Calculated properties

| formula | case | method | mean bond distance of the stretching bonds [angstrom] |
|---|---|---|---|
| alpha-cristobalite SiO2 (101) surface carrying 4.9 × 10¹⁴ single silanols/cm² | band of the O-H stretch of weakly hydrogen-bonded OH bonded to Si (the lower in wavenumber of 2 such; one mode per cell) at the reacting site before the step O-HfCl3* + glycol → O-HfCl2(OCH2CH2OH)* + HCl (earlier: HfCl4 binds at O-H and loses Cl as HCl), 1.6 nm² cell | PBEsol | 0.984 |